formula, symmetry, theory, remark, excess enthalpy over a mechanical mixture of Pm-3m YCd and Pm-3m LuCd [meV per atom]
YLu2Cd3, "P-3m1, #164", LDA, doubtful: it includes the strain energy of another functional's geometry, -0.172